Simulation summary

ωB97M-V//r²SCAN+rVV10 gives AlMe3 adsorbed on bare amorphous InGaZnO4 (coverage 0.86 per nm², intact) (remark: not checked against measurements; one small patch, and a learned potential made the glass; at best metastable, as a reacted form is lower in r2SCAN+rVV10) an adsorption energy (against half a free Al2Me6 molecule) of -1.95 eV.
HSE06-D3//r²SCAN+rVV10 predicts that AlMe2Cl adsorbed on bare β-Si3N4(0001) (not dissociated, surface concentration 0.67E14 cm-2) (remark: not checked against measurements; the surface is metastable, as it has a lower form; at best metastable, as a reacted form is lower in r2SCAN+rVV10) has an adsorption energy (against half a free [AlMe2Cl]2 molecule) of -3.72 eV.
RPBE-D3//r²SCAN+rVV10 gives AlCl3 on the fully Si–H terminated Si(111) surface (not dissociated, surface concentration 0.87E14 cm-2) (remark: not checked against measurements) an adsorption energy (against half a free Al2Cl6 molecule) of -0.04 eV.
HSE06-D3//r²SCAN+rVV10 predicts that AlMe2Cl adsorbed on bare GaN(10-10) (coverage 1.01 per nm², intact) (remark: not checked against measurements; at best metastable, as a reacted form is lower in r2SCAN+rVV10) has an adsorption energy (against half a free [AlMe2Cl]2 molecule) of -2.48 eV.
HSE06-D3(BJ) on r²SCAN+rVV10 geometries gives one CO2 molecule on free-standing monolayer h-BN with a ten-atom hole (two fused rings) whose 8 rim atoms each carry one H (the relaxed defect's two sides differ, and one is called the upper) (remark: r2SCAN+rVV10 missed its lab check on the few such cases measured) an adsorption energy (in its physisorption well on the upper side, negative if bound) of -0.174 eV.
HSE06-D3(BJ) on r²SCAN+rVV10 geometries gives one He atom on free-standing monolayer h-BN with a triangular nine-atom hole (six B and three N) whose 9 rim atoms each carry one H (remark: r2SCAN+rVV10 missed its lab check on the few such cases measured) an adsorption energy (in its physisorption well, negative if bound) of -0.023 eV.
HSE06-D3//r²SCAN+rVV10 gives AlMe3 adsorbed on α-cristobalite SiO2(101) with 2.4 OSiMe3 and 2.4 OH per nm² (coverage 0.61 per nm², intact) (remark: not checked against measurements; distant slab atoms move, so it may depend on the cell's size; one of several forms of this termination) an adsorption energy (against half a free Al2Me6 molecule) of -0.44 eV.
RPBE-D3//r²SCAN+rVV10 predicts that AlMe2Cl adsorbed on 4H-SiC(000-1), with one H on each top C atom (not dissociated, surface concentration 1.02E14 cm-2) (remark: not checked against measurements) has an adsorption energy (against half a free [AlMe2Cl]2 molecule) of 0.07 eV.
r²SCAN+rVV10 predicts that AlCl3/diamond(111) with 1 ML of H atop the surface C atoms (not dissociated, surface concentration 1.14E14 cm-2) (remark: not checked against measurements) has an adsorption energy (against half a free Al2Cl6 molecule) of 0.25 eV.
vdW-DF2 gives AlMe3 adsorbed on bare Nb(110) (not dissociated, surface concentration 0.81E14 cm-2) (remark: the same calculation in r2SCAN+rVV10 missed its lab check; at best metastable, as a reacted form is lower in r2SCAN+rVV10) an adsorption energy (against half a free Al2Me6 molecule) of -0.59 eV.
HSE06-D3(BJ) on r²SCAN+rVV10 geometries gives one Ne atom on free-standing monolayer 1T-HfS2 with one S vacancy in the upper face (remark: r2SCAN+rVV10 missed its lab check on the few such cases measured) an adsorption energy (in its physisorption well on the upper side, negative if bound) of -0.065 eV and an adsorption energy (in its physisorption well on the way out below, negative if bound) of -0.040 eV.
ωB97M-V//r²SCAN+rVV10 predicts that AlMe2Cl adsorbed on a free monolayer of MoSe2 (not dissociated, surface concentration 0.66E14 cm-2) (remark: not checked against measurements) has an adsorption energy (against half a free [AlMe2Cl]2 molecule) of 0.03 eV.